First-principles data

crystal, symmetry, theory, B_0 [GPa]
Al2CuRh, Cmme, r²SCAN+rVV10, 178